Simulation summary

At the HSE06 ΔSCF on r2SCAN geometries level, the Rh(i) defect in beta-silicon nitride (charge -1, atom: N with 3 Si at 1.74 to 1.76 Å and 1 Rh at 2.35 Å, 2.4 Å from the defect) (remark: such values missed their lab check) shows a ΔEB(N 1s) relative to the same site in the perfect lattice of -0.28 eV and a N 1s XPS chemical shift vs. the mean of all nitrogen sites in the defect-free crystal of -0.18 eV.

At the r2SCAN ΔSCF level, the Y(Ga) defect in gallium nitride (charge 0, atom: N with 3 Ga at 1.91 to 1.92 Å and 1 Y at 2.18 Å, 2.2 Å from the defect) (remark: such values missed their lab check) shows a ΔBE(N 1s) vs. defect-free bulk of -0.58 eV, a N 1s BE shift due to initial-state effects, relative to the perfect lattice of -0.66 eV and a screening contribution to the N 1s binding-energy shift with respect to the pristine crystal of 0.08 eV.

At the PBEsol ΔSCF on r2SCAN+rVV10 geometries level, an N atom (bonded to O, and to 3 Ru of the surface) of intact adsorbed NO on Ru(0001) with one fcc-bound H atom per top-layer Ru atom (coverage 0.99 per nm²) (remark: not checked against measurements; a bond of the surface opens) shows a ΔBE(N 1s) vs. N bonded to 3 H in gas-phase NH3, after adding the work function Φ of the adsorbate-free surface of -0.33 eV.

According to PBEsol ΔSCF on r2SCAN geometries, Hf on Al's site in wurtzite AlN (space group P63mc) (charge +1, atom: N with 3 Al at 1.89 to 1.91 Å and 1 Hf at 2.02 Å, 2.0 Å from the defect) (remark: such values missed their lab check) has a ΔBE(N 1s) vs. defect-free bulk of 0.62 eV.